Calculated properties

| crystal | system | theory | remark | result |
|---|---|---|---|---|
| AlH$_{2}$I* dissociating to AlH$_{2}$* + I* on Al/Cu-terminated θ-CuAl$_{2}$(101) | - | rev-vdW-DF2 | this method missed its lab check; the saddle has no imaginary mode on a rigid slab | activation barrier relative to the adsorbed reactant 0.04 eV; E$_{TS}$ relative to the gas-phase reactant -1.57 eV |
| reaction Hf(CpH)(NH2)Cl* → Hf(CpH)Cl* + NH2* on Hf/N-terminated HfN(100) | - | RPBE//rev-vdW-DF2 | - | activation barrier relative to the adsorbed reactant 1.12 eV |
| reaction Ni(tmeda)* → Ni(CH3N(CH2)CH2CH2N(CH3)CH3)* + H* on Al-terminated Ni2Al3(10-11) | tmeda: tetramethylethylenediamine | r2SCAN+rVV10//rev-vdW-DF2 | the same calculation in rev-vdW-DF2 missed its lab check | activation barrier relative to the adsorbed reactant 1.48 eV |
| surface reaction SiHCl$_{3}$* → SiCl$_{3}$* + H* on silicon-terminated tetragonal MoSi$_{2}$(112) precovered with 2.4 (CH$_{3}$)$_{3}$CN/nm² | 1.65 nm² cell | RPBE//rev-vdW-DF2 | the barrier may be too low, as DFT didn't follow the whole path; the reactant is unbound in this method, so this means little | activation barrier relative to the adsorbed reactant 1.04 eV |
| the reaction Ru(dmpd)2* → Ru(CH3C(CH2)CHC(CH2)CH2)(dmpd)* + H* on Ru(10-15) precovered with 5.9 CO per nm² | 1.69 nm² cell, dmpd: 2,4-dimethylpentadienyl | rev-vdW-DF2 | this method missed its lab check on clean surfaces' barriers | activation barrier relative to the adsorbed reactant 0.34 eV |
| CoH(PF$_{3}$)$_{4}$* dissociation to Co(PF$_{3}$)$_{4}$* + H* on the (111) face of Si-terminated CoSi$_{2}$ carrying 4.0 CH$_{3}$ per nm² | 1.49 nm² cell | RPBE//rev-vdW-DF2 | the saddle has no imaginary mode on a rigid slab; the reactant is unbound in this method, so this means little | activation barrier relative to the adsorbed reactant 0.58 eV |
| reaction NiCp(NO)* → Ni(NO)* + (Cp)* on Si-terminated NiSi2(111) precovered with 5.2 I per nm² | 1.15 nm² cell | optB88-vdW//rev-vdW-DF2 | the same calculation in rev-vdW-DF2 missed its lab check on clean surfaces' barriers; an adsorbed state may be short-lived | activation barrier relative to the adsorbed reactant 0.77 eV |
| dissociation of RhH(PF$_{3}$)$_{4}$* into RhH(PF$_{3}$)$_{3}$* and PF$_{3}$* on the Rh(111) surface precovered with PF$_{3}$ at 1.9 nm⁻² | 1.57 nm² cell | r2SCAN+rVV10//rev-vdW-DF2 | the same calculation in rev-vdW-DF2 missed its lab check on clean surfaces' barriers; the slab's lower magnetic state isn't used | activation barrier relative to the adsorbed reactant 0.05 eV; E$_{TS}$ relative to the gas-phase reactant -2.97 eV |
| reaction Sc(Me-amd)Cp2* → Sc(Me-amd)(Cp)* + (Cp)* on Al/Sc-terminated Al3Sc(111) precovered with 10.3 Sc per nm² | 2.03 nm² cell, Me-amd: N,N'-dimethylacetamidinate | optB88-vdW//rev-vdW-DF2 | the same calculation in rev-vdW-DF2 missed its lab check on clean surfaces' barriers; the program warned about an electronic state; an adsorbate's ring lies on the surface, and has nearly left its metal; an adsorbed state may be short-lived; it may split as it lands; the path may rise further; only an estimate, as no saddle converged | activation barrier relative to the adsorbed reactant 0.08 eV |
| the reaction N2O* → NO* + N* on Mo(110) precovered with 1.8 CH2CHCHCH2 per nm² | 1.12 nm² cell | rev-vdW-DF2 | this method missed its lab check on clean surfaces' barriers; the layer rearranges into a higher form than its reference, and a lower one may exist; an adsorbed state may be short-lived; it may split as it lands; the layer has a lower arrangement that the search missed | activation barrier relative to the adsorbed reactant 0.43 eV |
| cleavage of CHOH* into COH* and H* on Al/Cu-terminated η2-CuAl(001) (setting with b shortest and a longest) | - | RPBE//rev-vdW-DF2 | - | activation barrier relative to the adsorbed reactant 1.48 eV |
| dissociation step *CH$_{2}$C(C)CH → *CH$_{2}$CC + *CH on the (110) facet of RuAl terminated by both Al and Ru | - | rev-vdW-DF2 | this method missed its lab check | activation barrier relative to the adsorbed reactant 0.44 eV |
| CH$_{3}$CH* → CH$_{3}$* + CH* on Ir(100) | - | rev-vdW-DF2 | this method missed its lab check | activation barrier relative to the adsorbed reactant 1.17 eV |
| reaction Zr(C2H5)Cp2Cl* → Zr(C2H4)Cp2Cl* + H* on Al-terminated D023-ZrAl3(110) | - | rev-vdW-DF2 | this method missed its lab check | activation barrier relative to the adsorbed reactant 0.95 eV |
| reaction Ti(CH3)Cl3* → Ti(CH2)Cl3* + H* on Al-terminated γ-TiAl(110) precovered with 8.8 CH3 per nm² | 1.37 nm² cell | RPBE//rev-vdW-DF2 | the surface itself rearranges; the layer has a lower arrangement that the search missed; the search may have missed a lower arrangement of the layer; may include a further rebuilding of the surface; the layer is metastable; only an estimate, as no saddle converged; the reactant is unbound in this method, so this means little | activation barrier relative to the adsorbed reactant 1.29 eV |
| C54-TiSi$_{2}$(111) surface step SiH$_{3}$N(CH$_{3}$)$_{2}$(a) → SiH$_{2}$N(CH$_{3}$)$_{2}$(a) + H(a) (Si-terminated, 4.4 CH$_{3}$CH(CH$_{3}$)O/nm² preadsorbed) | 1.36 nm² cell | optB88-vdW//rev-vdW-DF2 | the same calculation in rev-vdW-DF2 missed its lab check on clean surfaces' barriers; the surface itself rearranges; the layer rearranges into a lower form than its reference; an adsorbed state may be short-lived; it may split as it lands; the layer has a lower arrangement that the search missed; counts from the reactant's rearranged layer; the top may be too high, as its layer is in a higher form than the reactant's; the search may have missed a lower arrangement of the layer | activation barrier relative to the adsorbed reactant 1.75 eV |
| reaction of adsorbed Mo(NH$_{3}$)I$_{2}$ to form adsorbed Mo(NH$_{2}$)(HI)I at the molybdenum/nitrogen-terminated (001) face of beta-phase Mo$_{2}$N | - | RPBE//rev-vdW-DF2 | the barrier may be far too high, as the path may not begin at the reactant's lowest pose; only an estimate, as no saddle converged | activation barrier relative to the adsorbed reactant 2.52 eV |
| reaction SiCH3* → CH3* + Si* on Ni/Si-terminated NiSi(010) (axes b < a < c) | - | r2SCAN+rVV10//rev-vdW-DF2 | the same calculation in rev-vdW-DF2 missed its lab check | activation barrier relative to the adsorbed reactant 0.82 eV |
| SiHCl$_{3}$* dissociation to SiCl$_{3}$* + H* on the (110) face of Si-terminated Mo$_{3}$Si carrying 3.0 CO per nm² | 1.35 nm² cell | r2SCAN+rVV10//rev-vdW-DF2 | the same calculation in rev-vdW-DF2 missed its lab check on clean surfaces' barriers | activation barrier relative to the adsorbed reactant 0.08 eV |
| dissociation of Al(Me-amd)(CH$_{3}$)* into Al(CH$_{3}$)* and Me-amd* on Co(0001) | Me-amd: N,N'-dimethylacetamidinate | rev-vdW-DF2 | this method missed its lab check | activation barrier relative to the adsorbed reactant 0.33 eV |
| the reaction TaCl5* → TaCl4* + Cl* on Al-terminated Al3Ta(110) precovered with 7.2 Cl per nm² | 1.4 nm² cell | rev-vdW-DF2 | this method missed its lab check on clean surfaces' barriers; the surface itself rearranges; the layer rearranges into a lower form than its reference; the barrier may be far too high, as the path may not begin at the reactant's lowest pose; counts from the reactant's rearranged layer; may include a further rebuilding of the surface; DFT didn't follow the whole path | activation barrier relative to the adsorbed reactant 1.23 eV |
| *CH$_{3}$CH$_{2}$I → *CH$_{2}$CH$_{2}$I + *H over Pt(111) | - | RPBE//rev-vdW-DF2 | further bonds break past the saddle | activation barrier relative to the adsorbed reactant 0.34 eV; E$_{TS}$ relative to the gas-phase reactant 0.18 eV |
| reaction SiH3N(CH3)2* → N(CH3)2* + SiH3* on Si-terminated PtSi(011) (axes b < a < c) precovered with 3.8 CH3 per nm² | 1.58 nm² cell | optB88-vdW//rev-vdW-DF2 | the same calculation in rev-vdW-DF2 missed its lab check on clean surfaces' barriers | activation barrier relative to the adsorbed reactant 0.41 eV; transition-state energy relative to that on the clean surface, both referenced to the gas phase 0.22 eV |
| SiI$_{3}$OCH$_{3}$(a) → SiI$_{2}$OCH$_{3}$(a) + I(a) on the Si-terminated (10-12) face of NbSi$_{2}$ | - | rev-vdW-DF2 | this method missed its lab check; further bonds break past the saddle | activation barrier relative to the adsorbed reactant 0.07 eV; E$_{TS}$ relative to the gas-phase reactant -0.74 eV |
| reaction W(C6H6)2* → W(cyclo[CCHCHCHCHCH])(C6H6)* + H* on W(110) | - | optB88-vdW//rev-vdW-DF2 | the same calculation in rev-vdW-DF2 missed its lab check | activation barrier relative to the adsorbed reactant 0.68 eV; E$_{TS}$ relative to the gas-phase reactant -1.00 eV |
| reaction Ru(CO)4* → Ru(CO)3* + CO* on Ru/Si-terminated CsCl-type RuSi(110) precovered with 10.3 H per nm² | 0.97 nm² cell | RPBE//rev-vdW-DF2 | the layer rearranges into a higher form than its reference, and a lower one may exist; it may split as it lands; only an estimate, as no saddle converged | activation barrier relative to the adsorbed reactant 0.07 eV |
| elementary step SiH$_{2}$Cl$_{2}$(ads) → SiH$_{2}$Cl(ads) + Cl(ads) on CO-precovered (5.7 nm⁻²) δ-Ni$_{2}$Si(100) with Ni termination, indexed in the b < a < c setting | 1.05 nm² cell | RPBE//rev-vdW-DF2 | the layer rearranges into a higher form than its reference, and a lower one may exist; an adsorbed state may be short-lived; the barrier may be too high, as the path starts above the reactants' lowest state; the saddle has no imaginary mode on a rigid slab; the barrier may be too low, as DFT didn't follow the whole path | activation barrier relative to the adsorbed reactant 1.14 eV |
| the reaction Al(CH3)2Cl* → Al(CH3)2* + Cl* on Al/Ni-terminated NiAl(110) precovered with 3.7 (Cp) per nm² | 1.64 nm² cell | RPBE//rev-vdW-DF2 | only an estimate, as no saddle converged | activation barrier relative to the adsorbed reactant 0.70 eV; E$_{TS}$ relative to the gas-phase reactant 0.77 eV |
| *CH$_{3}$CH$_{2}$C → *CH$_{3}$CHC + *H on the Si/Ti-terminated Ti$_{5}$Si$_{3}$(0001) facet | - | r2SCAN+rVV10//rev-vdW-DF2 | the same calculation in rev-vdW-DF2 missed its lab check; run without spin, with rev-vdW-DF2's change with spin added; the program warned about an electronic state; the barrier may be too low, as DFT didn't follow the whole path | activation barrier relative to the adsorbed reactant 0.87 eV |
| reaction C2H2* → 2 CH* on Sc/Si-terminated ScSi(010) (axes c < a < b) | - | RPBE//rev-vdW-DF2 | - | activation barrier relative to the adsorbed reactant 1.36 eV; E$_{TS}$ relative to the gas-phase reactant -0.04 eV |
| the reaction CH3NCH* → CH3NC* + H* on Ni(111) | - | optB88-vdW//rev-vdW-DF2 | the same calculation in rev-vdW-DF2 missed its lab check | activation barrier relative to the adsorbed reactant 0.78 eV |
| the reaction Al(dmap)(CH3)2* → Al(CH3)2* + dmap* on Cu(111) | dmap: 1-dimethylamino-2-propoxide | rev-vdW-DF2 | this method missed its lab check; DFT didn't follow the whole path | activation barrier relative to the adsorbed reactant 1.08 eV; E$_{TS}$ relative to the gas-phase reactant 0.13 eV |